First-principles data

isolated Sn adatom on Cu(111) by GGA-PBEsol (remark: the same calculation in r2SCAN+rVV10 missed its lab check on metal adatoms) → adsorption energy from the free atom (negative if bound) -3.710 eV
GaN, Mg–Ca complex (Mg<sub>Ga</sub>–Ca<sub>Ga</sub>), lowest formation energy configuration for each q by DD-r²SCAN (remark: not checked against measurements) → lowest principal value of the elastic dipole (positive if it expands the crystal) (charge 0) 13.9 eV, middle principal value of the elastic dipole (positive if it expands the crystal) (charge 0) 20.8 eV, highest principal value of the elastic dipole (positive if it expands the crystal) (charge 0) 21.3 eV
a-Al<sub>2</sub>O<sub>3</sub> functionalized with OH at 7.2 groups/nm², surface O atom (bonded to H and Al, and to Ta of the adsorbate; donating an H bond to O; 0.6 Å below the adsorbate-free surface's top heavy atom) beside intact adsorbed Ta(NMe2)5, θ = 0.45 nm⁻² by r²SCAN+rVV10 (remark: one small patch, and a learned potential made the glass; the surface is metastable, as it has a lower form; partly dissociated, with a bond stretched by over 18%; at best metastable, as a reacted form is lower; a bond of the surface opens) → bond length O-H 0.97 Å, bond length O-Al 1.86 Å, bond length O-Ta (to the adsorbate) 2.10 Å, hydrogen-bond length from H to its acceptor (donated to O) 1.90 Å
the aqueous cleavage of the Si-O bond of SiH3-OH by water, 3 further explicit waters, in pure water, associative path by r²SCAN-D4/SMD//B3LYP-D4 (remark: this method missed its lab check) → Gibbs energy of the reactant complex relative to the separated reactants (25 °C) 8.0 kJ/mol, Gibbs energy of the intermediate relative to the separated reactants (adduct, 25 °C) 79.4 kJ/mol, Gibbs energy of the product complex relative to the separated reactants (25 °C) 7.9 kJ/mol
GaP, Ta-for-Ga substitution, total magnetic moment 2 μB for q = 0 and 1 μB for q = -1 by DD-r²SCAN (remark: the spin is unsure; such values missed their lab check) → relaxation energy (charge 0, from the geometry of charge -1) 0.08 eV, Huang Rhys factor (charge 0, from the geometry of charge -1) 3.0, effective phonon energy (charge 0, along the 0/-1 configuration coordinate) 23 meV, relaxation energy (charge -1, from the geometry of charge 0) 0.08 eV, Huang Rhys factor (charge -1, from the geometry of charge 0) 2.9, effective phonon energy (charge -1, along the 0/-1 configuration coordinate) 23 meV
HF<sub>2</sub>⁻-mediated Si–O bond scission in the SiO<sub>2</sub> model cluster Si(OSiH<sub>3</sub>)(OH)<sub>2</sub>-OSiH<sub>3</sub> in water, etchant at 1 mol/L, no additional explicit waters, associative path by r²SCAN-D4/SMD//B3LYP-D4 (remark: this method missed its lab check; with so few waters the separated reactants lie too high, so the etchant seems too reactive) → Gibbs energy of the reactant complex relative to the separated reactants (25 °C) -13.2 kJ/mol, Gibbs energy of the first transition state relative to the separated reactants (Si-F forms, 25 °C) 24.6 kJ/mol, Gibbs energy of the intermediate relative to the separated reactants (adduct, 25 °C) 10.1 kJ/mol, Gibbs energy of the second transition state relative to the separated reactants (Si-O breaks and H transfer, 25 °C) 25.2 kJ/mol, Gibbs energy of the product complex relative to the separated reactants (25 °C) -7.3 kJ/mol
loss of one H atom from adsorbed SiH<sub>2</sub>F<sub>2</sub> to the Si/Ti-terminated Ti<sub>5</sub>Si<sub>3</sub>(0001) surface, leaving SiHF<sub>2</sub>* and H* by harmonic transition-state theory on RPBE//rev-vdW-DF2 (remark: the program warned about an electronic state) → log10 of the forward rate constant in s⁻¹ (200 °C) 4.6, log10 of the forward rate constant in s⁻¹ (300 °C) 6.2, log10 of the forward rate constant in s⁻¹ (400 °C) 7.3, log10 of the backward rate constant in s⁻¹ (300 °C, per site at unit coverages) -1.5, log10 of the reaction probability per collision from the gas (300 °C) 0.0
gaseous GeF(OH), name: fluoro(hydroxo)germanium by binary-encounter-Bethe (BEB) theory on G0W0 levels//ωB97X-D3(BJ) (remark: not checked against measurements) → total electron-impact ionization cross section at 12 eV 0.0753 Å², total electron-impact ionization cross section at 15 eV 0.575 Å², total electron-impact ionization cross section at 20 eV 1.83 Å², total electron-impact ionization cross section at 30 eV 3.79 Å², total electron-impact ionization cross section at 50 eV 5.58 Å², total electron-impact ionization cross section at 70 eV 6.15 Å²
(2×2)-O/Ru(0001), 0.25 ML in hcp hollow sites, band of the skeletal bend at C bonded to three C, Pt and Ru (mixed with the rock of CH2 bonded to C and Ru; skeletal bend at CH bonded to two C and Pt; the 4th highest in wavenumber of 4 such; one mode per cell) at the reacting site after the step Pt(MeCp)Me3 → C9H15Pt* + H* (Pt(MeCp)Me3 dissociates at a C-H bond of the ring's methyl), computational cell 1.0 nm² in area by rev-vdW-DF2 (remark: such values missed their lab check in r2SCAN+rVV10; the product may have lower forms) → harmonic wavenumber 368 cm-1
anatase TiO2 (I41/amd) with Cl on 3.12% of the O sites (1.8×10²¹ cm⁻³), periodic array of neutral dopants, at the undoped r2SCAN lattice, site symmetry m, no spin-orbit coupling by LAK on r²SCAN geometries (remark: not checked against measurements) → shift on doping of the lowest level into which the valence band edge splits -0.143 eV, spectral weight of the lowest level into which the valence band edge splits 33 %, shift on doping of the second-lowest level into which the valence band edge splits -0.034 eV, spectral weight of the second-lowest level into which the valence band edge splits 41 %
β-Si3N4(0001) with 6.0 NH2 and 6.0 NH per nm², reaction CoCp(CO)2 → Co(C5H5)(CO)* + CO (neutral ligand's displacement), 1.50 nm² cell by transition-state theory on r²SCAN+rVV10 (remark: not checked against measurements; a spin crossing wasn't calculated; its electronic state is in doubt) → log10 of the rate of crossing the barrier in s⁻¹ (from the gas at 1 Torr, per free site, 100 °C) -11.9, log10 of the rate of crossing the barrier in s⁻¹ (from the gas at 1 Torr, per free site, 200 °C) -9.3, log10 of the rate of crossing the barrier in s⁻¹ (from the gas at 1 Torr, per free site, 300 °C) -7.6, log10 of the rate of crossing the barrier in s⁻¹ (from the gas at 1 Torr, per free site, 400 °C) -6.3, log10 of the rate constant of crossing the barrier in s⁻¹ (from the adsorbed state, 100 °C) -6.4, log10 of the rate constant of crossing the barrier in s⁻¹ (from the adsorbed state, 200 °C) -2.4
cubic Fe (space group Im-3m), brittle cleavage along a (100) sheet of Al solutes occupying Fe lattice sites, Al in the uncleaved crystal, Al areal density 3.22 nm⁻², i.e. 1 per 4 primitive 2D cells, uncharged cell, interlayer spacing 1.39 Å at the cut by GGA-PBEsol → Bader charge of Al 1.66 e, shortest Al-Fe distance 2.462 Å, magnetic moment of Al 0.06 μB, expansion normal to the sheet 0.03 Å
a-Ga-Zn-O (cation ratio Ga:Zn = 1:1), Zn atom (bonded to 4 O; 2.68 Å from the defect) at an O vacancy holding one H (charge -1; as H on metal; the missing O was bonded to 1 Ga and 3 Zn; nearest metals Ga at 1.8 Å, Zn at 2.6 Å, Zn at 2.6 Å, Zn at 2.7 Å and Ga at 2.8 Å) by LAK on r²SCAN geometries (remark: such values missed their lab check; a learned potential made the glass; metals trap two of the electrons; includes a lasting rearrangement of the glass) → quadrupole coupling C_Q of ⁶⁷Zn 31.1 MHz
a-Ga-Zn-O (cation ratio Ga:Zn = 5:1), Ga atom (bonded to 4 O at 1.81 to 1.91 Å), defect-free quenched configuration #6 by r²SCAN with semicore states (remark: such values missed their lab check; a learned potential made the glass) → quadrupole coupling C_Q of ⁷¹Ga 29.2 MHz
TaSi2 (space group P6222), dissolved Ir, rich limits set by the pure elements or spontaneous vacancies, ignoring other compounds by RPBE on r²SCAN geometries (remark: the same calculation in r2SCAN missed its lab check) → equilibrium activation energy of diffusion by Si vacancies, from its most stable site (Ta-rich) 1.79 eV, equilibrium activation energy of diffusion by Si vacancies, from its most stable site (Si-rich) 3.32 eV
gaseous MoCl5(thf)⁻, anion of: pentachloro(tetrahydrofuran)molybdenum by ωB97M-V//ωB97X-D3(BJ) → ground-state spin multiplicity 3
gas-phase ligand exchange Rh(EtCp)(chd) + AlCl3 → Rh(chd)Cl + Al(EtCp)Cl2, chd: 1,3-cyclohexadiene by PBE0-D3(BJ)//ωB97X-D3(BJ) (remark: not checked against measurements) → reaction enthalpy at 298 K 127.4 kJ/mol
(100)-oriented TiN with 8.4 × 10¹⁴ oxygen atoms/cm² added to its bare surface, recoil ejection of Ti from the surface, out-of-plane outward kick to Ti, surface bonds 1 Ti-N and 4 Ti-O, 0.25 Å below the highest atom, 0.71 nm² cell, T 0 K by r²SCAN molecular dynamics (remark: not checked against measurements; the free atom's calculated spin isn't the real one's; from the kinematics of one elastic head-on hit from behind, so not a sputtering threshold) → minimum He ion energy to give the threshold recoil 67.0 eV, minimum Ne ion energy to give the threshold recoil 22.9 eV, minimum Ar ion energy to give the threshold recoil 19.3 eV, minimum Kr ion energy to give the threshold recoil 20.6 eV, minimum Xe ion energy to give the threshold recoil 24.4 eV, minimum electron energy to give the threshold recoil 318 keV
bare Pt(111), surface Pt atom (bonded to 9 Pt, and to N of the adsorbate; 0.4 Å above the adsorbate-free surface's top heavy atom; one of 3 alike) beside intact adsorbed HfCp(NMe2)3, coverage 0.94 per nm² by r²SCAN+rVV10 → shortest bond length Pt-Pt 2.75 Å, longest bond length Pt-Pt 3.05 Å, bond length Pt-N (to the adsorbate) 2.13 Å
adsorbed CH<sub>2</sub>CH<sub>2</sub>OH on the iridium (111) surface already bearing 1.9 methylcyclopentadienyl groups per square nanometer, slab area 1.61 × 10⁻¹⁴ cm² per cell by r²SCAN+rVV10//rev-vdW-DF2 (remark: the same calculation in rev-vdW-DF2 missed its lab check on clean surfaces; the clean surface's cell may differ in width) → change in adsorption energy from the clean surface (positive if weaker) 0.25 eV
ferroelectric LiNbO<sub>3</sub>, Cu-for-Nb substitution, using elemental reference phases for the atomic chemical potentials by r²SCAN with HSE06 band edges (remark: not checked against measurements) → formation energy with Fermi level in mid gap 9.90 eV, most stable charge with Fermi level in mid gap -2 e
cubic O<sub>3</sub>Y<sub>2</sub> (space group Ia-3), H–Hf complex (H<sub>i</sub>–Hf<sub>Y</sub>), charge 0, C1 symmetry, local vibrational mode: the highest of 3 by r²SCAN → share of the mode's kinetic energy (on the defect's H) 0.98, angle of the motion from a ⟨110⟩ direction (for the defect's H) 8 degrees
a-In-Zn-O (cation ratio In:Zn = 5:1), In atom (bonded to 5 O; 3.78 Å from the defect) at interstitial H (charge +1; as a hydroxyl; nearest metals Zn at 2.3 Å, In at 2.4 Å, In at 2.4 Å, In at 2.6 Å and In at 3.7 Å) by r²SCAN (remark: such values missed their lab check, which had only other elements; a learned potential made the glass; the sign means little, as η is near 1) → quadrupole coupling C_Q of ¹¹⁵In 309 MHz, field-gradient asymmetry η 0.93
orthorhombic Sb2Se3 (space group Pnma), Bi on Se's site, on the 4c site with 3 Sb neighbours at a mean 2.87 Å by DD-RSH-CAM (remark: spin-orbit coupling matters here, and is left out; a lower state may be missing; this method missed its lab check) → transition level above valence band (+1/-1) 0.82 eV, transition level below conduction band (+1/-1) 0.55 eV